Calculated properties

Crystal	Space group	Method	Result
AlNbC2	R-3m	PET-OMat-S (machine-learned potential)	volume per atom 10.7 Å^3/atom
BeZnSeTe	P3m1	r2SCAN	hole conductivity effective mass (directional harmonic mean) 0.358 m_e